Simulation summary

With r2SCAN+D3(BJ), we obtain for Zr2TaNbSe4Te4 (C2/m) an average distance d_avg from Ta to the 6 nearest atoms of 2.795 Å and an average distance d_avg from Nb to the 6 nearest atoms of 2.806 Å.